Calculated properties

Zr<sub>3</sub>O<sub>3</sub>N<sub>2</sub> [Cmcm, no. 63], interstitial Cu atom by the study of a defect (r²SCAN, against HSE06's band edges) => defect formation energy at mid-gap under the most favorable growth conditions 1.21 eV, interstitial formation energy at mid-gap (elemental reference) 1.21 eV
CuAu<sub>6</sub>In<sub>2</sub> [P4<sub>2</sub>/mnm, no. 136], neutral In vacancy, In-rich by DFT (r2SCAN) => defect formation energy 0.87 eV
Li<sub>2</sub>SrSnTe<sub>4</sub> [I-42m, no. 121] by r²SCAN+rVV10 => enthalpy of formation -1.00 eV/atom
monazite-type lanthanum chromate(V) by hybrid DFT (HSE06) => calculated bandgap energy 2.31 eV
NaCl-type lanthanum monosulphide, spin-restricted by r²SCAN+rVV10 => enthalpy of formation -2.47 eV/atom [measured: LaS (Fm-3m): formation enthalpy = -464.42 kJ/mol, or -2.4067 eV/atom (298 K)]
ScInS3 [Cmc21], gap: HSE06, wavelength: 589, thickness: 500 by DFT (r2SCAN) => calculated Kane energy parameter of the lowest vertical band-to-band transition 0.36 eV
Cd<sub>2</sub>ZnS<sub>3</sub> [Imm2, no. 44], substitutional Cu on the Zn site by r²SCAN, against HSE06's band edges => donor ionisation energy (E<sub>C</sub> − E<sub>D</sub>) 2.16 eV, acceptor energy level E<sub>A</sub> measured from the top of the valence band 1.18 eV, trap depth of the deepest defect level, relative to the nearest band edge 1.18 eV
zincblende GeSi, interstitial C atom by DFT (r2SCAN) => binding energy of a single interstitial C atom -3.86 eV, relaxation volume Ω<sub>rel</sub> of an interstitial carbon atom 10.3 Å3, difference in total cell magnetic moment (with minus without one interstitial C atom) 0.00 Bohr magnetons
Rb<sub>2</sub>Ga<sub>4</sub>O<sub>7</sub> [P-31m, no. 162] by r²SCAN (on a learned potential's structures, which DFT didn't relax again where its forces were small, with any size correction from that potential's own relaxations) (remark: here with no correction for the supercell's size) => E<sub>m</sub> (Cu_i, lowest-barrier path) 0.585 eV
Sc<sub>8</sub>FeCu<sub>2</sub> [C2/m, no. 12] by r²SCAN+rVV10 => ρ 4.15 g/cm^3, E<sub>hull</sub> (compound itself excluded from the hull) 26 meV atom⁻¹, energy of cohesion 4.37 eV/atom, total density of states (TDOS) at E<sub>F</sub> 0.38 per eV per atom
X2-Y2SiO5 [C2/c], interstitial Ag by r²SCAN, against HSE06's band edges => donor ionisation energy (E<sub>C</sub> − E<sub>D</sub>) 1.84 eV, trap depth of the deepest defect level, relative to the nearest band edge 1.84 eV, acceptor energy level E<sub>A</sub> measured from the top of the valence band 4.67 eV
Be<sub>15</sub>InSi<sub>16</sub>As<sub>32</sub> [I-4, no. 82] by r²SCANh => enthalpy of formation -0.28 eV/atom
La<sub>3</sub>CoGe<sub>3</sub> [C2/m, no. 12] by DFT (r2SCAN) => atomic volume 24.5 Å3/atom
orthorhombic HgAg2GeO4 [Fmm2] by hybrid DFT (HSE06) => calculated minimum direct band gap 0.94 eV
TiTaSe<sub>4</sub> [P2/m, no. 10] by r²SCAN+rVV10 => single-layer E<sub>vac</sub> − E<sub>VBM</sub> (E<sub>vac</sub> − E<sub>F</sub> for a metal) 5.07 eV, work function difference ΔΦ between the two faces of a free-standing layer 0.00 eV, calculated ΔE<sub>g</sub> (free-standing 1L − bulk) 0.00 eV, areal magnetization of an isolated monolayer 0 μB per nm², exfoliation energy 22.7 meV Å⁻²
Dy<sub>4</sub>Te<sub>3</sub>S<sub>4</sub> [C2/m, no. 12] by HSE06 with spin-orbit coupling where it matters, averaged at 300 K, over all directions (remark: without spin-orbit coupling) => direction-averaged hole mass from HSE06 0.63 m0
Mg<sub>2</sub>CdSe<sub>3</sub> [Cc, no. 9], bands: hse06, direction: fastest, kelvin: 300, field: 100, length: 50 by ensemble Monte Carlo (on r²SCAN's valleys corrected by HSE06) => average electron velocity over the first 50 nm at 100 kV/cm 2.17 10⁷ cm/s, μ<sub>e</sub> along the field (Monte Carlo) 390 cm2/V·s
SrPbTi<sub>2</sub>O<sub>6</sub> [Amm2, no. 38] by G0W0 with spin-orbit coupling => calculated bandgap energy 3.48 eV [measured: Pb0.5Sr0.5TiO3 (alloy): optical gap = 3.55 eV (film)]
FeCo<sub>4</sub>Al (310) [C2/m, no. 12] by DFT (r2SCAN) => specific surface energy 2.32 J/m²
LiRh<sub>4</sub>Al<sub>3</sub> (110) [Im-3m, no. 229] by the study of adsorption in HSE06 (starting from r²SCAN's structures) => HSE06 ΔE<sub>ads</sub>(H) -0.74 eV, HSE06 ΔE<sub>ads</sub>(S) -1.701 eV, E<sub>ads</sub>(H) − E<sub>ads</sub>(S) (HSE06) 0.96 eV
Hf<sub>4</sub>ON (10-1) [P2<sub>1</sub>/c, no. 14] by DFT (r2SCAN) => vacuum work function 3.80 eV
GeSb2Te4 [R3m] by r²SCAN+rVV10 => enthalpy of formation -0.10 eV/atom [measured: GeSb2Te4 (phase not stated): formation enthalpy = -92 kJ/mol]
double perovskite tricalcium tellurate (11-1) by DFT (r2SCAN) => specific surface energy 1.33 J/m²
Ba<sub>2</sub>LaCu<sub>2</sub>TaO<sub>8</sub> [P4/mmm, no. 123] by DFT (r2SCAN) => compression modulus 140 GPa